Compound & Symmetry & System & Theory & Remark & Calculated band gap [eV] & experiment \\
\hline
CaO6SnTe (11-20) & P312, #149 & 5.3 Å slab & HISS & - & 4.20 & - \\
Mg8La & - & (110) film, about 14 Å thick ({100} on the underlying cubic axes), with Ca for the outermost Mg & DFT-PBEsol & - & 0.00 & - \\
Ir4CuAl2Ga & Fmm2 & - & DFT-HSE06 & - & 0.00 & - \\
ordered GaP0.2As0.8 & I-4m2, #119 & - & r²SCAN+D3(BJ) & - & 1.32 & GaP0.2As0.8 (alloy, F-43m): band gap = 1.65 eV (300 K, direct, electroreflectance) \\
ordered Mg0.2Cd0.8O (110) & I4/mmm, #139 & 9.3 Å slab & HISS & - & 2.05 & - \\
CHfInNb (11-20) & P-3m1, #164 & 4.8 Å slab & DFT-HSE06 & - & 0.00 & - \\
C2Nb2Ti (110) & C2/c, #15 & 4.4 Å slab & DFT-PBEsol & - & 0.00 & - \\
Mg5Zr4 (110) & I4/mmm, #139 & 13.9 Å slab & WC & - & 0.00 & - \\
BiInO3 & Pnma, #62 & - & DFT-HSE06 & - & 3.65 & - \\
Cs2Rb2OAt2 & I4/mmm & (100) surface, 11.3 Å film & DFT-HSE06 & - & 1.95 & - \\
CsGaP (100) & Immm, #71 & 3.8 Å slab & DFT-HSE06 & - & 2.13 & - \\
Al2NiTi (11-20) & P3m1, #156 & 9.8 Å slab & HISS & - & 0.00 & - \\
ordered ZnSn0.5Si0.5N2 (110) & Pmn21, #31 & 8.4 Å slab & DFT-HSE06 & - & 1.83 & - \\
Ir4Mn (110) & I4/m, #87 & 12.7 Å slab & HISS & not the ground state & 0.00 & - \\
Ti8AgPdZn2 & I4/mmm & - & WC & - & 0.00 & - \\
Ge2MoSi4Ti2 & - & thin film exposing the (001) face, ~13 Å thick, indexed on the ordered crystal's axes, outermost Si replaced by Ni & DFT-HSE06 & - & 0.00 & - \\